According to PBEsol, Cu<sub>3</sub>VSe<sub>2</sub>Te<sub>2</sub> (space group R3m) has a conduction-band effective mass of 1.47 m_0.
At the r2SCAN level, Ga4AlP2As3 (space group Imm2) shows a conduction-band effective mass of 0.18 m_0.
At the PBEsol level, TlGeBiI<sub>6</sub> (space group P312) (on the lattice of CsGeBiI6) shows a conduction-band effective mass of 0.32 m_0.
At the revTPSS level, InGaMgO<sub>4</sub> (space group R3m) (-1.6% biaxial strain in the (0001) plane) shows a conduction-band effective mass of 0.24 m_0.
According to HSE06, LiZnCdGaSe<sub>4</sub> (space group I-4) (+0.75% biaxial strain in the (110) plane) has a conduction-band effective mass of 0.17 m_0.
At the r²SCAN+D3(BJ) level, delta-gallium selenide (+3.6% shear strain between [11-20] and [0001]) shows a conduction-band effective mass of 0.14 m_0. In experiments on unstrained GaSe (phase not stated), the electron mass is 0.3 m_e (along c, direct-gap conduction band minimum).
At the r2SCAN level, WMo3Se8 (space group P-6m2) (-3% biaxial strain in the (0001) plane) shows a conduction-band effective mass of 0.46 m_0.
At the PBEsol level, Cd4SSe3 (space group Pmm2) (on the lattice of Hg4SSe3) shows a conduction-band effective mass of 0.06 m_0.
According to HSE06, Cs<sub>3</sub>NbO<sub>4</sub> (space group Imm2) (-1.5% biaxial strain in the (001) plane) has a conduction-band effective mass of 0.54 m_0.
According to GLLB-SC, CaPtO3 (space group Cmcm) has a conduction-band effective mass of 1.27 m_0.
At the PBEsol level, InAl<sub>3</sub>SbAs<sub>3</sub> (space group P3m1) shows a conduction-band effective mass of 0.08 m_0.
At the TASK level, TlHBr<sub>2</sub> (space group I4/mcm) (+1.5% shear strain between [110] and [001]) shows a conduction-band effective mass of 0.40 m_0.